First-principles data

Task: estimate the PBEsol result for AlHg (P-6m2, hexagonal).
Answer: calculated bandgap energy 0.00 eV